1. Ga3TeSeS, freestanding sheet: DFT-PBEsol electron affinity 3.95 eV
2. GeSe2, freestanding sheet, +1.6% biaxial strain in its plane: hybrid DFT (HSE06) electron affinity 5.64 eV
3. Sb2Te3, sheet, +1% biaxial strain in its plane: DFT (LDA) electron affinity 4.61 eV
4. ordered GaSe0.5S0.5, freestanding sheet: DFT-PBE (remark: doubtful) electron affinity 4.11 eV
5. ordered Sb2S0.5Se2.5, freestanding sheet: rVV10 electron affinity 4.93 eV
6. AlS, sheet, on the lattice of GaS: DFT (r2SCAN) (remark: doubtful) electron affinity 3.84 eV
7. Sn2MgO3, freestanding sheet, +4% uniaxial strain along a shortest lattice vector, other dimensions held: DFT-PBE electron affinity 2.43 eV
8. SbP, freestanding sheet: DFT-PBE electron affinity 3.68 eV
9. HgPSeS2, freestanding sheet, on the lattice of HgSbSeS2: LAK electron affinity 4.21 eV
10. HfSSe, sheet, +2.25% biaxial strain in its plane: DFT (LDA) (remark: doubtful) electron affinity 5.13 eV
11. SnO2, sheet, +2% uniaxial strain in its plane, at right angles to a shortest lattice vector: rSCAN electron affinity 5.51 eV
12. ordered SnS1.5Se0.5, freestanding sheet, +6% uniaxial strain along a shortest lattice vector: hybrid DFT (HSE06) electron affinity 5.38 eV
13. ScSbTe3, freestanding sheet: DFT-PBEsol electron affinity 4.87 eV
14. ScGe2SbS5, freestanding sheet, -2% biaxial strain in its plane: hybrid DFT (HSE06) (remark: doubtful) electron affinity 5.38 eV
15. BiInSe2Te, sheet, +1% biaxial strain in its plane: PBE0@PBE (remark: doubtful) electron affinity 4.34 eV
16. SnHfSSe3, freestanding sheet, +3% biaxial strain in its plane: DFT-PBE (remark: doubtful) electron affinity 5.68 eV
17. MoO3, sheet: DFT-PBE electron affinity 6.58 eV
18. SnSSe, freestanding sheet, +3% biaxial strain in its plane: HSE06@PBE electron affinity 5.18 eV
19. Sb2SeTe2, freestanding sheet, +1% uniaxial strain along a shortest lattice vector: DFT (r2SCAN) electron affinity 4.41 eV
20. GaSBr, freestanding sheet: DFT (LDA) electron affinity 5.05 eV
21. MoSSe, freestanding sheet: MS2 (remark: doubtful) electron affinity 4.42 eV
22. ordered W0.5Mo0.5Se2, freestanding sheet: optB88-vdW electron affinity 4.00 eV
23. HfS2, sheet, +4% uniaxial strain along a shortest lattice vector, other dimensions held: DFT-PBE electron affinity 5.00 eV
24. PtSnSe4, freestanding sheet, +2% biaxial strain in its plane: DFT (r2SCAN) electron affinity 4.71 eV
25. ordered MoS1.5Se0.5, freestanding sheet: rSCAN (remark: doubtful) electron affinity 4.20 eV
26. ordered PbS0.5Se0.5, freestanding sheet, +0.5% biaxial strain in its plane: revPBE electron affinity 2.99 eV
27. As2S3, freestanding sheet: rSCAN electron affinity 3.80 eV
28. WTe2, freestanding sheet: HSE06@PBE electron affinity 3.09 eV
29. GeS, freestanding sheet: rev-vdW-DF2 electron affinity 3.36 eV
30. Ge2NCl, sheet: PW91 electron affinity 4.08 eV
31. ordered Hf0.5Zr0.5SSe, freestanding sheet, +2% biaxial strain in its plane: optB88-vdW (remark: doubtful) electron affinity 5.31 eV
32. SnPbO2, freestanding sheet, +2% uniaxial strain in its plane, at right angles to a shortest lattice vector, other dimensions held: MS2 electron affinity 2.30 eV